Relaxed structures from a DFT study of these cases:
- an O vacancy with added NH near the interface of Al2O3 on Si(001)
- an O vacancy near the interface of Al2O3 on Si(001)

They can include metastable forms and reference structures, such as a clean host or a free molecule. Learned potentials proposed many of the starting structures, and made any amorphous part.

A periodic cell (Al54H5NO92Si104), relaxed in HSE06:
256
Lattice="10.8885 0 0 0 10.8885 0 0.0498 0.3116 31.9149" pbc="T T T"
O 1.424 4.23 0.087
O 4.015 7.09 0.132
Si 0.219 5.29 0.547
Si 5.093 5.923 0.54
Si 5.995 10.425 0.51
Si 8.364 2.581 0.556
Si 10.688 0.457 0.687
Si 2.542 3.183 0.726
Si 3.022 8.248 0.734
Si 7.725 8.766 0.668
Si 6.86 1.337 1.847
Si 1.368 6.956 1.826
Si 9.546 4.167 1.893
Si 6.787 6.975 1.856
Si 9.487 9.706 1.894
Si 1.414 1.55 1.988
Si 4.099 4.339 1.99
Si 4.297 9.677 2.009
Si 2.832 0.154 3.247
Si 5.509 2.838 3.158
Si 8.189 5.593 3.176
Si 0.024 8.318 3.183
Si 10.88 2.861 3.339
Si 2.701 5.658 3.321
Si 8.199 0.141 3.356
Si 5.529 8.271 3.383
Si 4.149 1.54 4.605
Si 6.846 4.216 4.553
Si 9.547 6.961 4.569
Si 1.41 9.673 4.561
Si 9.555 1.504 4.694
Si 1.375 4.249 4.652
Si 4.096 6.96 4.682
Si 6.873 9.645 4.71
Si 0.065 0.129 5.968
Si 5.484 0.16 5.992
Si 2.764 2.877 5.971
Si 8.185 2.894 5.987
Si 0.014 5.617 5.976
Si 5.484 5.562 5.954
Si 2.741 8.339 5.988
Si 8.238 8.287 6.018
Si 1.409 1.501 7.334
Si 4.128 4.227 7.327
Si 9.555 4.248 7.343
Si 6.841 6.923 7.338
Si 1.393 6.967 7.343
Si 4.108 9.686 7.346
Si 9.602 9.67 7.342
Si 6.846 1.518 7.354
Si 2.752 0.142 8.71
Si 8.234 0.147 8.689
Si 0.031 2.864 8.685
Si 5.476 2.882 8.693
Si 2.774 5.594 8.679
Si 8.205 5.592 8.714
Si 0.052 8.328 8.708
Si 5.48 8.307 8.685
Si 4.123 1.511 10.031
Si 1.403 4.232 10.026
Si 9.567 6.986 10.047
Si 6.867 9.667 10.035
Si 9.572 1.506 10.085
Si 6.847 4.223 10.06
Si 4.133 6.94 10.063
Si 1.391 9.676 10.09
Si 5.523 0.177 11.358
Si 2.751 2.85 11.376
Si 8.177 2.856 11.435
Si 0.046 5.619 11.36
Si 5.534 5.602 11.428
Si 2.757 8.293 11.414
Si 8.213 8.322 11.433
Si 0.029 0.139 11.471
Si 4.162 4.175 12.691
Si 9.544 4.295 12.694
Si 4.18 9.685 12.66
Si 1.42 1.514 12.793
Si 6.829 1.484 12.832
Si 1.381 6.933 12.78
Si 6.91 6.946 12.832
Si 9.518 9.684 12.851
Si 10.87 2.949 14.019
Si 2.822 5.518 14.005
Si 5.519 8.387 14.059
Si 2.866 10.994 14.059
Si 5.449 2.862 14.164
Si 8.279 5.567 14.222
Si 10.876 8.276 14.161
Si 8.142 0.148 14.273
Si 4.153 6.964 15.258
Si 1.442 4.19 15.357
Si 1.439 9.677 15.354
Si 9.518 1.699 15.475
Si 6.83 4.195 15.531
Si 4.111 1.471 15.562
Si 9.596 6.945 15.681
Si 6.722 9.64 15.672
Si 0.462 0.617 16.385
Si 2.16 2.284 16.561
Si 5.699 5.904 16.646
Si 2.673 8.138 16.606
Si 0.517 5.806 16.753
Si 7.98 2.754 17.039
Si 7.966 8.108 17.018
Si 5.577 0.388 17.094
O 1.57 7.019 17.134
H 7.866 0.503 17.178
O 6.853 6.911 17.292
N 7.156 1.179 17.462
H 0.136 0.328 17.812
H 4.917 5.351 17.767
O 3.584 8.71 17.795
O 2.17 2.36 18.224
O 0.441 5.048 18.204
O 8.51 8.8 18.369
O 8.278 3.394 18.468
O 5.145 0.424 18.724
Al 1.059 3.631 19.25
Al 1.603 0.861 19.288
O 1.478 10.04 19.286
Al 7.04 0.881 19.426
Al 3.722 8.271 19.454
O 2.494 4.67 19.611
O 5.416 7.61 19.628
O 8.797 0.599 19.672
O 0.339 2.059 19.69
O 5.403 4.709 19.836
Al 1.155 6.048 19.755
O 7.915 5.62 19.878
Al 8.648 9.627 19.945
O 2.238 7.479 19.999
Al 7.644 3.782 20.147
Al 6.254 6.155 20.061
O 10.686 7.205 20.093
O 6.589 2.306 20.307
O 6.897 10.153 20.288
Al 4.428 0.228 20.403
Al 0.855 8.783 20.36
O 2.881 1.063 20.512
Al 3.899 4.429 20.591
O 0.271 4.68 20.576
Al 9.844 1.606 20.657
Al 9.124 6.629 20.715
O 4.274 9.42 20.683
O 10.172 9.611 20.825
Al 6.005 8.733 20.966
O 8.082 8.109 21.085
O 9.076 3.138 21.171
O 4.134 3.033 21.639
O 6.118 6.607 21.807
O 5.239 0.735 21.907
O 3.413 5.496 22.022
O 10.633 0.924 22.056
Al 2.808 1.91 22.065
Al 5.858 2.501 22.059
O 6.935 4.055 22.059
O 1.381 9.2 22.121
Al 10.443 4.434 22.151
O 9.092 5.692 22.243
O 1.529 3.12 22.391
Al 10.652 10.029 22.528
O 6.213 9.143 22.73
Al 4.663 6.463 22.766
O 7.368 1.671 22.908
Al 8.208 8.444 22.888
Al 6.666 10.935 22.91
Al 8.328 3.122 22.973
Al 2.178 4.645 22.99
O 0.724 5.604 23.061
Al 7.228 5.575 23.104
O 9.997 8.304 23.195
O 2.178 0.891 23.338
O 3.989 7.964 23.264
O 8.345 10.214 23.258
O 10.074 3.163 23.446
Al 2.431 8.76 23.416
Al 0.434 1.803 23.522
O 5.297 2.731 23.973
O 5.492 5.566 24
Al 10.908 6.989 23.953
O 7.655 7.152 23.961
O 7.965 4.352 24.311
Al 4.984 9.177 24.278
O 10.748 10.818 24.253
O 2.992 4.141 24.449
O 5.729 10.828 24.494
O 1.472 7.833 24.581
Al 4.757 4.201 24.714
O 3.203 9.751 24.724
Al 9.134 10.474 24.841
Al 2.154 0.438 25.09
Al 5.086 1.424 25.093
O 1.054 2.052 25.302
O 10.271 6.148 25.364
Al 8.882 5.064 25.596
Al 7.402 7.68 25.649
O 5.714 8.295 25.649
O 3.456 1.567 25.69
O 8.559 9.04 25.703
Al 2.339 3.142 25.858
O 8.544 0.59 26.193
Al 2.01 8.437 26.202
O 7.735 6.102 26.444
O 1.451 10.22 26.446
O 4.509 4.339 26.49
O 5.881 2.007 26.573
O 1.861 4.886 26.609
O 9.876 4.223 26.817
O 3.478 7.433 26.76
Al 0.285 5.745 26.927
Al 3.418 5.701 27.069
Al 7.359 1.364 27.193
O 0.808 7.519 27.186
Al 5.2 8.113 27.423
Al 8.234 9.756 27.359
O 2.77 2.875 27.726
Al 4.744 2.863 27.691
O 7.256 8.288 27.674
Al 0.422 10.861 27.753
O 9.944 9.728 27.947
Al 9.678 2.982 28.001
O 7.97 2.646 28.181
Al 7.626 6.59 28.169
O 7.062 10.883 28.232
O 10.625 1.524 28.336
O 5.665 6.541 28.262
O 4.7 9.423 28.389
O 9.443 6.894 28.539
Al 10.646 8.139 28.478
O 0.514 5.234 28.689
O 4.446 1.354 28.796
Al 1.915 4.202 28.805
O 3.335 5.274 28.842
O 1.807 10.954 28.946
Al 2.718 1.55 28.958
O 5.619 3.779 28.964
Al 5.465 10.748 29.137
O 7.971 5.228 29.292
Al 5.015 5.401 29.421
Al 7.303 3.64 29.538
Al 9.821 5.415 29.626
O 9.906 3.515 29.686
O 1.655 2.719 29.866
O 0.559 8.613 29.874
Al 10.87 2.089 30.176
Al 1.402 9.957 30.387
O 5.708 10.904 30.856
O 0.407 0.456 31.044
O 5.518 5.572 31.04
O 7.54 3.172 31.164
O 10.293 6.008 31.181
H 8.197 8.697 31.203
O 2.598 9.608 31.526
H 3.384 2.857 31.555
O 9.785 1.998 31.895

A periodic cell (Al54H5NO92Si104, charge -1, net moment 1 μB), relaxed in HSE06:
256
Lattice="10.8885 0 0 0 10.8885 0 0.0498 0.3116 31.9149" pbc="T T T"
O 1.413 4.223 0.1
O 4.011 7.094 0.136
Si 5.089 5.926 0.54
Si 5.992 10.424 0.515
Si 8.362 2.584 0.557
Si 0.211 5.288 0.554
Si 10.688 0.464 0.684
Si 2.535 3.179 0.733
Si 3.016 8.251 0.739
Si 7.723 8.765 0.677
Si 6.859 1.338 1.85
Si 1.364 6.955 1.831
Si 9.541 4.165 1.904
Si 6.783 6.974 1.863
Si 9.489 9.71 1.895
Si 1.411 1.549 1.998
Si 4.098 4.339 1.991
Si 4.293 9.676 2.018
Si 5.509 2.84 3.164
Si 8.185 5.594 3.188
Si 0.023 8.32 3.189
Si 2.83 0.154 3.26
Si 2.702 5.658 3.325
Si 8.2 0.142 3.36
Si 10.879 2.86 3.352
Si 5.527 8.271 3.393
Si 4.151 1.542 4.615
Si 6.844 4.214 4.566
Si 9.548 6.962 4.579
Si 1.407 9.671 4.574
Si 9.554 1.499 4.708
Si 1.379 4.25 4.662
Si 4.095 6.956 4.693
Si 6.876 9.645 4.719
Si 0.062 0.121 5.987
Si 5.487 0.162 6.002
Si 2.771 2.882 5.985
Si 8.186 2.892 6
Si 0.017 5.619 5.987
Si 5.483 5.559 5.969
Si 2.741 8.337 6
Si 8.24 8.288 6.031
Si 1.413 1.5 7.34
Si 6.843 6.921 7.349
Si 6.848 1.518 7.371
Si 4.135 4.227 7.355
Si 9.56 4.247 7.353
Si 1.394 6.966 7.359
Si 4.111 9.686 7.355
Si 9.601 9.662 7.372
Si 2.756 0.147 8.717
Si 8.228 0.146 8.715
Si 0.037 2.86 8.693
Si 5.489 2.88 8.723
Si 2.777 5.6 8.703
Si 8.209 5.589 8.725
Si 0.056 8.316 8.74
Si 5.484 8.308 8.696
Si 1.408 4.224 10.04
Si 4.128 1.504 10.051
Si 9.578 1.508 10.099
Si 6.869 4.224 10.091
Si 4.14 6.952 10.085
Si 9.567 6.962 10.078
Si 1.399 9.686 10.102
Si 6.858 9.662 10.061
Si 5.509 0.167 11.396
Si 2.761 2.851 11.391
Si 0.04 5.576 11.393
Si 5.542 5.609 11.442
Si 2.771 8.323 11.435
Si 8.216 8.318 11.449
Si 0.031 0.141 11.486
Si 8.208 2.857 11.472
Si 4.18 4.175 12.703
Si 1.38 6.939 12.748
Si 4.166 9.703 12.745
Si 1.421 1.521 12.804
Si 6.844 1.476 12.837
Si 9.587 4.245 12.795
Si 6.91 6.953 12.852
Si 9.516 9.688 12.864
Si 2.831 5.557 13.968
Si 2.823 0.163 14.123
Si 0.032 2.871 14.147
Si 10.882 8.258 14.145
Si 5.547 8.407 14.113
Si 5.486 2.864 14.167
Si 8.276 5.564 14.239
Si 8.146 0.147 14.295
Si 4.164 6.952 15.26
Si 1.499 4.25 15.361
Si 1.43 9.65 15.36
Si 4.14 1.502 15.576
Si 9.522 1.614 15.575
Si 6.876 4.168 15.556
Si 9.581 6.959 15.684
Si 6.736 9.688 15.729
Si 5.699 5.864 16.635
Si 2.678 8.121 16.6
Si 10.868 10.93 16.622
Si 0.506 5.831 16.738
Si 2.904 3.035 16.773
Si 7.939 8.105 17.039
Si 5.619 0.462 17.106
Si 7.959 2.669 17.086
O 1.554 7.037 17.151
O 6.836 6.895 17.272
H 0.869 0.901 17.434
N 7.004 1.336 17.513
H 10.064 10.074 17.506
H 4.915 5.335 17.766
O 3.575 8.689 17.798
O 2.163 2.461 18.144
O 0.42 5.07 18.191
O 8.454 8.695 18.448
O 8.377 3.375 18.474
O 5.072 0.339 18.696
Al 1.625 0.873 19.185
Al 1.034 3.649 19.211
O 1.421 10.057 19.25
Al 7.057 0.921 19.344
Al 3.722 8.268 19.455
O 0.363 2.057 19.645
O 2.477 4.69 19.6
O 5.417 7.612 19.637
O 8.807 0.597 19.661
Al 1.141 6.062 19.736
O 5.371 4.718 19.828
O 7.906 5.612 19.867
Al 8.624 9.647 19.945
O 2.225 7.492 19.999
Al 7.686 3.763 20.109
Al 6.244 6.146 20.055
O 10.673 7.211 20.086
O 6.606 2.308 20.311
Al 0.836 8.796 20.336
O 6.885 10.195 20.302
Al 4.437 0.217 20.366
O 2.883 1.066 20.448
Al 9.867 1.605 20.619
Al 3.876 4.436 20.581
O 0.265 4.682 20.562
Al 9.101 6.649 20.69
O 4.261 9.412 20.697
O 10.148 9.602 20.83
Al 6.007 8.753 20.948
O 8.052 8.115 21.095
O 9.095 3.135 21.17
O 4.123 3.037 21.623
O 6.118 6.58 21.809
O 5.206 0.745 21.9
O 10.633 0.928 22.039
Al 2.814 1.883 22.02
Al 5.856 2.505 22.024
O 3.398 5.493 22.024
O 6.94 4.05 22.06
Al 10.415 4.438 22.124
O 1.372 9.203 22.107
O 9.081 5.708 22.226
O 1.535 3.098 22.385
Al 10.649 10.033 22.514
O 6.195 9.14 22.724
Al 4.658 6.458 22.756
O 7.352 1.668 22.911
Al 8.2 8.444 22.883
Al 6.646 10.936 22.881
Al 8.32 3.114 22.965
Al 2.164 4.632 22.978
O 0.709 5.59 23.051
Al 7.223 5.573 23.086
O 9.987 8.307 23.198
O 2.182 0.876 23.312
O 3.981 7.956 23.263
O 8.325 10.213 23.261
O 10.069 3.169 23.439
Al 2.423 8.751 23.395
Al 0.44 1.82 23.486
Al 10.898 6.982 23.933
O 5.283 2.739 23.967
O 5.483 5.575 24.006
O 7.65 7.151 23.958
O 10.745 10.813 24.243
O 7.962 4.354 24.307
Al 4.979 9.172 24.263
O 2.976 4.154 24.455
O 5.71 10.825 24.479
O 1.465 7.82 24.563
Al 4.747 4.206 24.702
O 3.181 9.729 24.73
Al 9.129 10.47 24.829
Al 2.136 0.432 25.062
Al 5.075 1.425 25.072
O 1.048 2.05 25.28
O 10.272 6.148 25.358
Al 8.879 5.068 25.585
Al 7.399 7.683 25.638
O 5.714 8.303 25.647
O 3.445 1.556 25.671
O 8.56 9.038 25.706
Al 2.339 3.124 25.839
O 8.54 0.583 26.193
Al 2.013 8.447 26.171
O 7.739 6.111 26.444
O 1.44 10.226 26.439
O 4.513 4.342 26.484
O 5.87 1.999 26.564
O 1.858 4.874 26.639
O 9.871 4.229 26.813
O 3.477 7.435 26.752
Al 0.281 5.756 26.919
Al 3.426 5.705 27.058
Al 7.351 1.363 27.183
O 0.81 7.528 27.174
Al 5.2 8.12 27.418
Al 8.233 9.761 27.354
O 2.781 2.864 27.706
Al 4.746 2.866 27.683
O 7.25 8.297 27.682
Al 0.418 10.868 27.744
Al 9.671 2.986 27.993
O 9.943 9.735 27.95
O 7.963 2.648 28.172
Al 7.626 6.6 28.166
O 7.06 10.889 28.233
O 10.623 1.531 28.328
O 5.663 6.545 28.258
O 4.698 9.424 28.394
O 9.44 6.908 28.545
Al 10.651 8.146 28.47
Al 1.91 4.212 28.749
O 0.505 5.249 28.687
O 4.449 1.358 28.801
O 3.337 5.274 28.831
Al 2.719 1.556 28.949
O 1.805 10.962 28.941
O 5.621 3.782 28.96
Al 5.465 10.75 29.137
O 7.97 5.234 29.289
Al 5.013 5.403 29.414
Al 7.305 3.644 29.533
Al 9.819 5.424 29.624
O 9.898 3.519 29.679
O 1.653 2.736 29.838
O 0.564 8.618 29.869
Al 10.875 2.101 30.164
Al 1.403 9.964 30.382
O 5.707 10.901 30.86
O 0.411 0.469 31.04
O 5.511 5.579 31.037
O 7.54 3.18 31.162
O 10.286 6.004 31.186
H 8.191 8.697 31.21
O 2.591 9.612 31.53
H 3.366 2.849 31.557
O 9.784 2.004 31.894

A periodic cell (Al54H5NO92Si104, charge -2), relaxed in HSE06:
256
Lattice="10.8885 0 0 0 10.8885 0 0.0498 0.3116 31.9149" pbc="T T T"
O 1.409 4.225 0.1
O 4.012 7.099 0.129
Si 5.09 5.931 0.536
Si 5.995 10.428 0.514
Si 8.363 2.59 0.551
Si 0.21 5.293 0.554
Si 10.691 0.472 0.679
Si 2.534 3.183 0.732
Si 3.018 8.255 0.736
Si 7.725 8.77 0.675
Si 6.863 1.343 1.846
Si 1.366 6.96 1.829
Si 9.54 4.17 1.903
Si 6.785 6.978 1.861
Si 9.494 9.717 1.891
Si 1.411 1.553 1.998
Si 4.1 4.343 1.986
Si 4.296 9.679 2.016
Si 5.511 2.844 3.162
Si 8.185 5.598 3.188
Si 0.025 8.325 3.188
Si 2.831 0.157 3.259
Si 2.704 5.662 3.323
Si 8.203 0.148 3.358
Si 10.879 2.864 3.351
Si 5.529 8.274 3.393
Si 4.153 1.544 4.613
Si 6.846 4.218 4.567
Si 9.55 6.967 4.578
Si 1.41 9.674 4.575
Si 9.556 1.503 4.709
Si 1.38 4.254 4.661
Si 4.098 6.959 4.694
Si 6.879 9.649 4.718
Si 0.064 0.125 5.989
Si 5.49 0.166 6.003
Si 2.772 2.883 5.983
Si 8.188 2.895 6.003
Si 0.019 5.623 5.987
Si 5.484 5.562 5.972
Si 2.744 8.339 6.003
Si 8.242 8.291 6.031
Si 1.415 1.503 7.343
Si 6.85 1.521 7.375
Si 4.134 4.226 7.355
Si 9.563 4.25 7.356
Si 6.846 6.925 7.351
Si 1.398 6.968 7.362
Si 4.115 9.69 7.358
Si 9.604 9.665 7.374
Si 8.232 0.15 8.719
Si 2.761 0.151 8.722
Si 0.041 2.864 8.698
Si 5.49 2.882 8.726
Si 2.779 5.597 8.705
Si 8.211 5.593 8.728
Si 0.06 8.319 8.743
Si 5.488 8.31 8.699
Si 1.411 4.225 10.049
Si 4.132 1.507 10.061
Si 9.58 1.512 10.105
Si 6.87 4.227 10.091
Si 4.145 6.948 10.083
Si 9.571 6.965 10.082
Si 1.405 9.687 10.106
Si 6.86 9.667 10.066
Si 5.513 0.167 11.407
Si 2.766 2.854 11.405
Si 0.04 5.578 11.402
Si 5.544 5.607 11.446
Si 2.779 8.317 11.433
Si 0.042 0.149 11.489
Si 8.207 2.863 11.477
Si 8.22 8.321 11.453
Si 4.185 4.18 12.718
Si 4.168 9.695 12.748
Si 1.427 1.522 12.819
Si 6.839 1.49 12.848
Si 9.588 4.244 12.804
Si 1.393 6.934 12.754
Si 6.915 6.953 12.855
Si 9.524 9.695 12.863
Si 2.821 5.544 13.99
Si 2.853 0.172 14.129
Si 10.893 8.263 14.138
Si 5.554 8.404 14.117
Si 0.061 2.906 14.158
Si 5.466 2.852 14.195
Si 8.274 5.565 14.248
Si 8.159 0.163 14.291
Si 4.175 6.94 15.265
Si 1.442 9.659 15.344
Si 1.595 4.169 15.413
Si 4.064 1.56 15.617
Si 9.539 1.637 15.562
Si 6.855 4.178 15.568
Si 9.614 6.952 15.677
Si 6.747 9.707 15.718
Si 2.688 8.125 16.586
Si 10.91 10.973 16.609
Si 0.557 5.8 16.705
Si 5.716 5.89 16.669
Si 3.147 3.236 16.952
Si 7.979 8.136 17.016
Si 5.606 0.493 17.075
Si 7.96 2.68 17.072
O 1.568 7.038 17.139
O 6.879 6.931 17.249
H 0.946 0.959 17.375
N 7.007 1.344 17.493
H 10.119 10.144 17.53
O 3.575 8.706 17.789
H 4.98 5.441 17.856
O 2.189 2.494 18.19
O 0.438 5.087 18.187
O 8.475 8.727 18.437
O 8.373 3.381 18.469
O 5.112 0.346 18.704
Al 1.647 0.923 19.148
Al 1.06 3.655 19.191
O 1.425 10.1 19.245
Al 7.04 0.925 19.319
Al 3.725 8.28 19.441
O 2.475 4.726 19.635
O 5.42 7.618 19.633
O 8.798 0.613 19.654
O 0.363 2.073 19.651
Al 1.138 6.077 19.715
O 5.401 4.707 19.861
O 7.913 5.619 19.861
Al 8.632 9.668 19.933
Al 6.252 6.155 20.04
O 2.223 7.517 19.99
Al 7.676 3.768 20.091
O 10.676 7.234 20.078
O 6.609 2.307 20.313
Al 0.844 8.824 20.313
O 6.896 10.205 20.325
Al 4.443 0.222 20.357
O 2.893 1.066 20.45
Al 9.866 1.615 20.607
Al 3.887 4.441 20.577
O 0.254 4.699 20.55
Al 9.11 6.657 20.673
O 4.269 9.417 20.693
O 10.152 9.621 20.828
Al 6.013 8.759 20.941
O 8.061 8.121 21.086
O 9.089 3.145 21.169
O 4.124 3.046 21.63
O 6.129 6.589 21.803
O 5.203 0.752 21.903
O 10.615 0.944 22.048
Al 2.82 1.884 22.009
Al 5.859 2.51 22.015
O 3.413 5.501 22.032
O 6.94 4.054 22.069
Al 10.408 4.448 22.104
O 1.378 9.217 22.101
O 9.082 5.725 22.223
O 1.54 3.101 22.386
Al 10.659 10.046 22.506
Al 4.67 6.469 22.749
O 6.198 9.142 22.724
O 7.353 1.673 22.917
Al 8.209 8.45 22.868
Al 6.65 10.94 22.866
Al 8.321 3.119 22.955
Al 2.168 4.64 22.964
O 0.712 5.595 23.044
Al 7.233 5.582 23.072
O 9.993 8.317 23.196
O 2.18 0.884 23.306
O 3.987 7.963 23.262
O 8.326 10.215 23.265
O 10.071 3.19 23.436
Al 2.425 8.753 23.383
Al 0.446 1.847 23.467
Al 10.901 6.986 23.917
O 5.283 2.749 23.97
O 5.489 5.593 24.009
O 7.66 7.161 23.951
O 10.761 10.804 24.248
O 7.965 4.364 24.306
Al 4.985 9.178 24.253
O 2.975 4.168 24.454
O 5.708 10.83 24.473
O 1.47 7.819 24.554
Al 4.75 4.219 24.691
O 3.172 9.726 24.735
Al 9.14 10.467 24.824
Al 2.117 0.434 25.049
Al 5.069 1.428 25.061
O 1.041 2.061 25.273
O 10.279 6.159 25.352
Al 8.885 5.08 25.575
Al 7.406 7.69 25.624
O 5.723 8.314 25.646
O 3.437 1.554 25.66
O 8.57 9.039 25.713
Al 2.344 3.123 25.824
O 8.546 0.583 26.191
Al 2.024 8.461 26.153
O 7.75 6.126 26.442
O 1.44 10.235 26.441
O 4.523 4.352 26.478
O 5.867 1.998 26.559
O 1.863 4.878 26.649
O 3.485 7.444 26.746
O 9.876 4.242 26.809
Al 0.287 5.77 26.91
Al 3.437 5.714 27.049
Al 7.353 1.369 27.172
O 0.818 7.541 27.165
Al 5.209 8.131 27.414
Al 8.237 9.77 27.353
O 2.792 2.869 27.694
Al 4.752 2.876 27.674
O 7.251 8.312 27.693
Al 0.421 10.877 27.741
Al 9.674 2.996 27.983
O 9.947 9.746 27.955
O 7.966 2.658 28.159
Al 7.632 6.614 28.161
O 7.064 10.902 28.233
O 10.625 1.541 28.323
O 5.668 6.553 28.253
O 4.701 9.433 28.392
O 9.444 6.923 28.545
Al 10.661 8.157 28.462
Al 1.913 4.225 28.721
O 0.507 5.264 28.682
O 4.454 1.368 28.802
O 3.344 5.282 28.823
Al 2.725 1.569 28.942
O 1.809 10.975 28.939
O 5.628 3.79 28.953
Al 5.469 10.76 29.134
O 7.975 5.245 29.282
Al 5.018 5.41 29.408
Al 7.313 3.652 29.523
Al 9.824 5.435 29.617
O 9.899 3.529 29.67
O 1.654 2.752 29.821
O 0.574 8.627 29.863
Al 10.88 2.114 30.157
Al 1.409 9.975 30.378
O 5.711 10.905 30.857
O 0.417 0.481 31.034
O 5.513 5.586 31.031
O 7.544 3.186 31.152
O 10.288 6.01 31.183
H 8.192 8.703 31.207
O 2.594 9.618 31.527
H 3.358 2.852 31.551
O 9.787 2.013 31.885
